{"formula": "CuSrBaP2", "sg": "Cmc21, no. 36", "case": "+1% equibiaxial strain in (001)", "xc": "PET-OMAD-S (machine-learned potential)", "energy relative to the unstrained cell [meV/atom]": 1.631, "mean in-plane stress, positive in tension [GPa]": 0.728}